compound & method & remark & substitution energy (W taken from solid W, Si returned to solid Si) [eV] & segregation energy (from the like site 4.2 Å deep, negative if this site is favored) [eV] \\
\hline
W in place of one Si atom in the top plane of the Ru/Si-terminated CsCl-type RuSi(110) surface & r2SCAN+rVV10 on rescaled rev-vdW-DF2 geometries & the same calculation in rev-vdW-DF2 missed its lab check on pure metals & 2.20 & -0.05 \\